[revM11] ZrRuIrAl (space group F4̄3m), neutral point defect Zr_Ru, simulation box of 32 atoms (remark: doubtful: the moment doesn't fit the electron count, so bands are partly filled on this k-mesh): calculated maximum gap around the Fermi energy = 1.428 eV, calculated electronic gap between occupied and empty levels = 0.000 eV, net spin magnetic moment per cell = 2.5 μB, maximum spin magnetic moment on a single atom = 1.186 μB
[HSE06 hybrid DFT] K₂Li₂SnTe₄(110) surface (space group Fmm2), film thickness 4.3 Å: calculated E_g^dir = 2.403 eV